fluorite-type CoSi2, under +2.25% shear between [110] and [001]
functional: PBEsol
lowest optical phonon at the zone centre (negative if imaginary): 334.9 cm⁻¹

ordered PbS0.5Te0.5 (R-3m), at 2 GPa
functional: r2SCAN+rVV10
lowest optical phonon at the zone centre (negative if imaginary): 56.39 cm⁻¹

AgAsO3 (C2/m)
functional: SevenNet-0 (machine-learned potential)
lowest optical phonon at the zone centre (negative if imaginary): 55.19 cm⁻¹

ordered AlP0.5As0.5 (P3m1), +3% strain along [0001], no Poisson relaxation
functional: PBEsol
lowest optical phonon at the zone centre (negative if imaginary): 88.61 cm⁻¹
mean electronic relative permittivity: 9.047
long-wavelength refractive index (mean over directions): 3.008

SrAuIn2Ge (I4mm)
functional: r2SCAN
lowest optical phonon at the zone centre (negative if imaginary): 52.45 cm⁻¹

Sr2Ca4TeSe5 (C2), +1.12% shear strain between [100] and [010]
functional: SevenNet-l3i5+D3(BJ) (machine-learned potential)
lowest optical phonon at the zone centre (negative if imaginary): 75.60 cm⁻¹

HgTlGaSnBr4 (Cm)
functional: PET-MAD-S 1.6 (machine-learned potential)
lowest optical phonon at the zone centre (negative if imaginary): 17.36 cm⁻¹

BaNiCu2 (R3m)
functional: PET-OMat-S (machine-learned potential)
lowest optical phonon at the zone centre (negative if imaginary): 47.41 cm⁻¹

CaPd2 (Imma)
functional: PET-OMat-S (machine-learned potential)
lowest optical phonon at the zone centre (negative if imaginary): 43.71 cm⁻¹

AlInGaBAs4 (Pm)
functional: PBEsol
lowest optical phonon at the zone centre (negative if imaginary): 51.67 cm⁻¹

Sr6Ca2N4Se (R3m), under biaxial strain of -0.8% in the (0001) plane
functional: HSE06
lowest optical phonon at the zone centre (negative if imaginary): 61.17 cm⁻¹

CsLiSnBr4Cl2 (C2)
functional: r2SCAN
lowest optical phonon at the zone centre (negative if imaginary): 27.32 cm⁻¹

Nb2PtPd (I4/mmm)
functional: PBEsol
lowest optical phonon at the zone centre (negative if imaginary): 107.3 cm⁻¹
resistivity from phonons at 300 K (in the basal plane): 11.26 μΩ cm
resistivity from phonons at 300 K (along c): 10.49 μΩ cm
electron-phonon coupling constant λ: 0.400
electrons' mean free path at 300 K: 7.799 nm

Cu3O (P6_322), same cell size and shape as Cu3N
functional: MACE-MPA-0 (machine-learned potential)
lowest optical phonon at the zone centre (negative if imaginary): 76.51 cm⁻¹

Nb2MoZn (P4/mmm), -2.25% uniaxial strain along [110]
functional: HSE06
lowest optical phonon at the zone centre (negative if imaginary): 130.0 cm⁻¹

rutile SnO2 (P4_2/mnm), under biaxial strain of -0.75% in the (100) plane
functional: HISS
lowest optical phonon at the zone centre (negative if imaginary): 135.7 cm⁻¹

In3AlP3Bi (Cm)
functional: PBEsol
lowest optical phonon at the zone centre (negative if imaginary): 13.28 cm⁻¹

Na2HgSiSSe3 (Cm)
functional: PET-OMAD-S (machine-learned potential)
lowest optical phonon at the zone centre (negative if imaginary): 46.44 cm⁻¹

La2AsBi (R-3m)
functional: HISS+SOC
lowest optical phonon at the zone centre (negative if imaginary): 91.28 cm⁻¹

ZrSiP2 (Pm)
functional: HSE06
lowest optical phonon at the zone centre (negative if imaginary): 129.8 cm⁻¹

In4AsBi3 (R3m)
functional: r2SCAN
lowest optical phonon at the zone centre (negative if imaginary): 21.85 cm⁻¹

Cu4Sn (I4/m), under biaxial strain of +0.8% in the (001) plane
functional: HSE06
lowest optical phonon at the zone centre (negative if imaginary): 89.96 cm⁻¹

Ba3Ga3Ge2SbO14 (P321)
functional: MACE-MPA-0 (machine-learned potential)
lowest optical phonon at the zone centre (negative if imaginary): 77.96 cm⁻¹

AuPdSn (P4/nmm)
functional: PBEsol
lowest optical phonon at the zone centre (negative if imaginary): 51.60 cm⁻¹
resistivity from phonons at 300 K (in the basal plane): 13.57 μΩ cm
resistivity from phonons at 300 K (along c): 10.89 μΩ cm
electron-phonon coupling constant λ: 0.427
electrons' mean free path at 300 K: 8.808 nm

Ca2PtAuP2 (P-6m2), under biaxial strain of +1.5% in the (001) plane
functional: HSE06
lowest optical phonon at the zone centre (negative if imaginary): 50.24 cm⁻¹

LiLa2RuO6 (C2/m)
functional: SevenNet-l3i5 (machine-learned potential)
remark: not the ground state
lowest optical phonon at the zone centre (negative if imaginary): 71.05 cm⁻¹

MgCN2 (R-3m), -3% uniaxial strain along [11-20]
functional: PBEsol
lowest optical phonon at the zone centre (negative if imaginary): 252.9 cm⁻¹
mean lattice thermal conductivity at 300 K: 26.09 W/(m K)
lattice thermal conductivity across the c axis at 300 K: 24.82 W/(m K)
mean lattice thermal conductivity at 300 K with a single isotope of each element: 26.90 W/(m K)

Ti7Mo (P4/mmm)
functional: PBEsol
lowest optical phonon at the zone centre (negative if imaginary): -91.70 cm⁻¹

Ca3Tl3SeS2Cl3 (Cm)
functional: rVV10
lowest optical phonon at the zone centre (negative if imaginary): 41.33 cm⁻¹

MnIn2S2Se2 (P1), same cell size and shape as MnGa2S2Se2
functional: PBEsol
lowest optical phonon at the zone centre (negative if imaginary): 65.26 cm⁻¹

Zr3HfCu2 (P4/mmm)
functional: PET-OMat-S (machine-learned potential)
lowest optical phonon at the zone centre (negative if imaginary): 68.59 cm⁻¹

TaZrWMo (P4mm)
functional: HSE06
lowest optical phonon at the zone centre (negative if imaginary): 101.6 cm⁻¹